formula, case, functional, remark, Gibbs free energy of the product complex relative to the separated reactants at 25 °C [kJ/mol]
H3PO4-mediated Si–N bond scission in the SiCN model cluster Si(CH3)2(NH2)-NHSiH3 in water, "3 further explicit waters, etchant at 1 mol/L, associative path", r2SCAN-D4/SMD//B3LYP-D4, this method missed its lab check, -53.5